m-HfO2, F substituting for O neighboring Lu substituting for Hf | r2SCAN | lowest energy found relative to the nearest pair (charge 0, 4.87 Å apart): 0.32 eV | lowest energy found relative to the nearest pair (charge 0, 4.98 Å apart): 0.33 eV
ZnInAlO4 [#63], N substituting for O, Wyckoff position 8g (0.24, 0.51, 0.25) | r2SCAN with HSE06 band edges | transition level above valence band (0/-1): 1.47 eV | transition level below conduction band (0/-1): 1.86 eV